BaNiO2 (Cmcm, No. 63), strained +3.6% in shear between [001] and [010]; TPSSh; calculated direct band gap: 1.786 eV; strain energy: 1.472 meV per atom; shearing stress: 0.834 GPa
NaCuF2 (R-3m, No. 166); HSE06; calculated direct band gap: 4.852 eV
ordered In0.5Al0.5Sb (P-4m2, No. 115), external pressure of 3 GPa; HSE06; calculated direct band gap: 1.600 eV
Ga3AlP2As2 (Fmm2), +3.6% shear strain between [010] and [001]; WC; calculated direct band gap: 1.145 eV
SiSe2 (Ibam, No. 72); rVV10 (remark: doubtful: it relaxed to a cell whose proportions differ from the given one's by over 8%); calculated direct band gap: 1.563 eV
AgAlCl3Br (P1, No. 1), fixed AgGaCl3Br cell; evGW0@r2SCAN; calculated direct band gap: 6.659 eV
Sr2F2ClBr (P4mm, No. 99); HSE06; calculated direct band gap: 6.903 eV
In3Ga2P5 (Imm2); LDA; calculated direct band gap: 0.605 eV
KBa2AgBr6 (R3, No. 146); optB88-vdW; calculated direct band gap: 3.094 eV
Rb2TlI3 (Immm), -1.5% biaxial strain in the (001) plane; HSE06; calculated direct band gap: 4.217 eV; strain energy: 1.360 meV per atom; average in-plane stress (tensile positive): -0.304 GPa
CdInPTe (R3m, No. 160); r2SCAN+D3(BJ); calculated direct band gap: 0.187 eV
ordered Sc2Se1.5S0.5Te (C2, No. 5), (010) plane strained biaxially by -1%; optB88-vdW; calculated direct band gap: 1.140 eV